gaseous ZnCl(acac), name: (acetylacetonato)chlorozinc / ωB97M-V without VV10//ωB97X-D3(BJ) / dipole moment μ 6.10 D
CCHCH2CCCHCHC* fragmentation step giving CHCCCH2CHC* + CHC* on an Rh(211) slab / harmonic transition-state theory on r²SCAN+rVV10//rev-vdW-DF2 (remark: the same calculation in rev-vdW-DF2 missed its lab check on barriers; the slab's lower magnetic state isn't used) / log10 of the forward rate constant in s⁻¹ at 200 °C -0.5 / log10 of the forward rate constant in s⁻¹ at 300 °C 2.0 / log10 of the forward rate constant in s⁻¹ at 400 °C 3.7 / log10 of the reverse reaction rate per site in s⁻¹ at unit coverages and 300 °C -2.8
a-InGaZnO4 at a low density of 4.75 g/cm³, Ga atom (neighbours O at 1.73, 1.79 and 1.81 Å; nearest metal Ga at 2.96 Å; 2.45 Å from the defect) at an O vacancy (charge +2; the missing O was bonded to 1 In and 1 Ga; nearest metals In at 2.4 Å, Ga at 2.5 Å, In at 3.0 Å, Ga at 3.3 Å and Zn at 3.3 Å) / LAK on r²SCAN geometries (remark: such values missed their lab check; a learned potential made the glass; includes a lasting rearrangement of the glass) / ⁷¹Ga quadrupole coupling constant (C_Q) 60.1 MHz / EFG asymmetry parameter η 0.40
Si [No. 227], brittle cleavage parallel to the (211) crystallographic plane, one atomic layer split between the two cleavage faces / DFT-r2SCAN (remark: this cut was chosen for its relaxed work, and a flat one may break fewer bonds; on a k-mesh that may miss the band edges) / calculated band gap at a rigid opening of 0.15 Å 0.81 eV / calculated band gap at a rigid opening of 0.3 Å 0.74 eV / calculated band gap at a rigid opening of 0.45 Å 0.66 eV / calculated band gap at a rigid opening of 0.6 Å 0.56 eV / calculated band gap at a rigid opening of 0.69 Å 0.48 eV / calculated band gap at a rigid opening of 0.8 Å 0.39 eV
dissociative attachment of a free electron to SnF3Cl (gas phase, products SnF2Cl⁻ and F) / r²SCAN-D4//ωB97X-D3(BJ) (remark: not checked against measurements) / thermodynamic threshold energy at 0 K 0.52 eV
amorphous Si3N4 surface with 4.3 NH2 nm⁻² and 4.3 NH nm⁻², reaction N-H* + BuCHCH2 → N-(BuCHCH2·H)* (BuCHCH2 = 1-hexene), in-plane cell area 1.16 nm² / HSE06-D3(BJ)//r²SCAN+rVV10 (remark: r2SCAN+rVV10 missed its lab check on barriers; its edge-sharing tetrahedra may be unusually reactive; one patch of a glass that a learned potential made; the slab has a lower form) / barrier height measured from the adsorbed state 2.27 eV / apparent barrier (transition state vs. separated reactants) 1.48 eV
hydroxylated monoclinic ZrO2(-111) with 4.5 bridging OH nm⁻², reaction HfCp(OMe)3 → Hf(C5H5)(OMe)2* + OMe* (with one of the surface's OH pulled off it and onto the Hf; HfCp(OMe)3 = (cyclopentadienyl)trimethoxohafnium), in-plane cell area 1.33 nm², pressure of the gas 10 Pa / transition-state theory on optB88-vdW//r²SCAN+rVV10 (remark: r2SCAN+rVV10 missed its lab check on sticking probabilities; includes a rearrangement of the surface; with estimated vibrations) / log10[k(250 °C)/s⁻¹] for the adsorbed precursor state reacting 4.1
oxidation of the Si–H bond in Si(OH)F2-H by H2O2 in aqueous solution, explicit solvation by 3 extra waters, 1 molar etchant, oxidation in more than one elementary step / DLPNO-CCSD(T)/CBS//B3LYP-D4 plus ωB97M-V/SMD solvation (remark: this method missed its lab check) / relative Gibbs energy of the pre-reactive complex (25 °C, separated reactants as zero) 23.9 kJ mol⁻¹ / ΔG of the adduct intermediate with respect to the separate reactants at 25 °C 55.2 kJ mol⁻¹ / ΔG(25 °C) for separated reactants → TS2 (Si–H and O–O cleavage with H–O formation and H transfer) 100.1 kJ mol⁻¹ / relative free energy of the product complex (PC) at 25 °C, with the sum of the isolated reactants set to zero -443.5 kJ mol⁻¹
gas-phase dissociative ionization e⁻ + AlCl(OSiMe3) → Al(OSiMe3)⁺ + Cl + 2 e⁻ / B2GP-PLYP-D3(BJ)//ωB97X-D3(BJ) (remark: not checked against measurements) / thermodynamic threshold energy at 0 K 11.44 eV
Be-doped Al0.67Sc0.33N in the planar-constrained layered hexagonal phase (12.5% cation substitution, compensating vacancies at 4.17% of N sites), unstressed, disorder represented by a single Al26Sc16Be6N46 quasirandom cell / DFT (LDA) (remark: not checked against measurements) / energy relative to the wurtzite phase 68.1 meV per formula unit
gas-phase reaction SeH2 → Se + H2 / ωB97M-V//PBE0-D3(BJ) (remark: not checked against measurements) / ΔH(298 K) of reaction 203.0 kJ mol⁻¹ / ΔGr at 298 K and 1 bar 177 kJ mol⁻¹ / ΔGr at 500 K and 1 bar 158 kJ mol⁻¹ / ΔGr at 700 K and 1 bar 139 kJ mol⁻¹
4H-SiC [P63mc], interstitial Li, in the lowest form on its migration path / DFT-PBEsol (remark: a rival form or path lies close; not checked against measurements) / ΔV_rel (q = +1, EF = EV) 4.9 Å3 / V_rel (q = +1, EF = CBM) 5.1 Å3
wurtzite AlN alloyed with Ca and V at 33.3% and 16.7% of the cation sites, respectively, fully relaxed, single Al24Ca16V8N48 SQS, single domain / r²SCAN+rVV10 (remark: not checked against measurements) / C11 163 GPa / C12 65 GPa / C13 86 GPa / C33 190 GPa / C44 37 GPa
neutral K atom interacting with a neutral Ni atom in vacuum, lowest electronic state obtained, classical binary collision, repulsive part of the potential only, energy in the centre-of-mass frame / scalar-relativistic ωB97M-V (remark: not checked against measurements) / momentum-transport cross section for collisions at 100 eV 3.04 Å² / momentum-transport cross section for collisions at 300 eV 1.83 Å² / momentum-transport cross section for collisions at 1000 eV 0.987 Å² / momentum-transport cross section for collisions at 3000 eV 0.480 Å²
amorphous Al2O3 with 7.2 OH per 100 Å² of surface, reaction O-H* + WCl5 → O-WCl4* + HCl at a full inhibitor layer of bis(dimethylamino)dimethylsilane (bound by SiMe2(NMe2)2 + H* → SiC4H12N* + C2H7N; 1.8 per nm²), in-plane cell area 1.11 nm², pressure of the gas 10 Pa / transition-state theory on r²SCAN+rVV10 (remark: not checked against measurements; from a constrained structure, not a true saddle; one patch of a glass that a learned potential made; the slab has a lower form; the top may be a constrained point on the way into the layer; with estimated vibrations) / log10 of the pre-exponential factor for the reaction from the adsorbed state in s⁻¹ at 400 °C 13.6 / log10[k(400 °C)/s⁻¹] for the adsorbed precursor state reacting 8.9
TaHCl4* + H* -> TaCl4* + H2* step on the Al-terminated Al3Ta(110) slab / RPBE//rev-vdW-DF2 (remark: this method puts whole depositions too far uphill; the program warned about an electronic state) / reaction energy at infinite separation of the adsorbed species -0.31 eV
pristine W(110), O atom (in ClMoO2; bonded to Mo, and to W of the surface) of the adsorbed product of the step MoO2Cl2 → MoO2Cl* + Cl*, coverage 0.88 × 10¹⁴ cm⁻² / RPBE ΔSCF on r²SCAN+rVV10 geometries (remark: not checked against measurements; the product may have lower forms) / O 1s core-level shift (CLS) from O bound to Mo in gas-phase MoO2Cl2 after conversion to the vacuum scale by adding the adsorbate-free surface's work function -3.55 eV
the gas-phase reaction AlH2(EtCp) → AlH2 + EtCp / a collision-limit estimate on CCSD(T)//PBE0-D3(BJ) with Lindemann falloff (remark: not checked against measurements) / log10 of an upper bound on the rate constant in s⁻¹ at 300 °C, in 100 Pa of N2 -11.5
neutral N atom interacting with a neutral Sb atom in vacuum, lowest electronic state obtained, classical binary collision, repulsive part of the potential only, energy in the centre-of-mass frame / scalar-relativistic ωB97M-V (remark: not checked against measurements) / momentum-transport cross section for collisions at 100 eV 3.05 Å² / momentum-transport cross section for collisions at 300 eV 1.75 Å² / momentum-transport cross section for collisions at 1000 eV 0.846 Å² / momentum-transport cross section for collisions at 3000 eV 0.375 Å²
an extra La atom in amorphous InGaZnO4, charge +3, mean over cells / DFT-r2SCAN (remark: not checked against measurements; a learned potential made the glass; a lower path may be missing) / migration barrier over 10 Å from the lowest-energy site 3.76 eV
diffusion of the Ru self-interstitial in bulk CsCl-type RuAl / DFT-PBEsol (remark: not checked against measurements) / activation energy for migration 0.07 eV
α-quartz SiO2 [No. 154], N in an interstitial position, charge 0, spin 1/2, about C1 symmetry, nucleus: Si with 4 O at 1.61 Å, 4.23 Å from the atom with the most spin / DFT-HSE06 (remark: the isotropic part lacks core polarization) / ²⁹Si a_iso -0.57 MHz / anisotropic ²⁹Si hyperfine constant b (A∥ = a + 2b) -0.19 MHz
vacancy-compensated Gd-doped Pca2₁ Hf0.5Zr0.5O2, Gd on 6.25% of cation sites and vacancies on 1.56% of O sites, (111) film, in-plane biaxial strain +2%, a single quasi-random Hf15Zr15Gd2O63 configuration, best (lowest) unconstrained path found for reversing P in 32 f.u. / r²SCAN+rVV10 (remark: 4f levels left out) / VTS per cation 34.44 Å3 / calculated Eg (at the transition state) 4.13 eV
Zn2SiO4 in the amorphous state, reaction Si-O + H2O → Si-OH + H-O of one molecule with one Si-O bond, at one typical 1.65 Å bond of the attacked SiO4 unit, leaving O shared by 1 Si and 2 Zn, its other bonds at 117° and 134° to this one / rev-vdW-DF2 on r²SCAN+rVV10 geometries (remark: not checked against measurements; a learned potential made the glass; other bonds change too; the search is unsure in glasses with a metal) / energy of the molecular precursor state relative to the gas-phase molecule plus the empty glass -0.37 eV